Computed values

Q: What does DFT (r2SCAN) give for Mn5Zn6Ge3N14 [P3, #143]?
A: The ΔH_f is -0.24 eV per atom.

Q: What does DFT (r2SCAN) give for lithium tantalum tungsten nitride (LiTa8W4N16) [P4/mmm, #123]?
A: The ΔH_f is -0.96 eV per atom.